Calculations on Zr2B2Cl (P63/mmc) with r2SCAN meta-GGA yield a bulk modulus of 127 GPa.

With a learned potential, on a structure that the potential relaxed and DFT didn't, we obtain for ScZrGe3Sb (Cmcm) a volume by a learned potential, on a structure that it relaxed and DFT didn't of 19.38 Å³ per atom, a formation energy by a learned potential, on a structure that it relaxed and DFT didn't of -0.622 eV per atom and an energy above rivals by a learned potential, on a structure that it relaxed and DFT didn't of 53 meV per atom.

Calculations on ZrAgIn (Pnma) with r2SCAN meta-GGA yield a bulk modulus of 97 GPa.

With HSE06 hybrid DFT, we obtain for TiTeO5 (P21/c) a calculated band gap of 3.61 eV.